Rh4LaMg (space group F-43m), v(Rh) (q = 0), 24-atom cell, chemical potentials of the pure elements
functional: DFT-PBEsol
formation energy: 1.48 eV

Au3Rh2Y3, thin (10-10)-oriented layer, ~12 Å thick, indexed on the ordered crystal's axes
functional: HISS
density of states within about 0.2 eV of the Fermi level: 0.346 states/eV per atom

(11-20)-oriented RhLa2 surface (space group R-3m), film 4.2 angstroms in thickness
functional: DFT-r2SCAN
mean distance to the nearest neighbour: 2.657 Å
distance between the film's outermost nuclei: 1.965 Å
shortest distance between two atoms: 2.657 Å

(101)-oriented Al5Ni2Co2Rh surface (space group P4/mmm), film 5.6 angstroms in thickness
functional: PBEsol+SOC
density of states within about 0.2 eV of the Fermi level: 0.675 states/eV per atom
largest spin moment on one atom: 1.206 μB
largest orbital moment on one atom, in size: 0.088 μB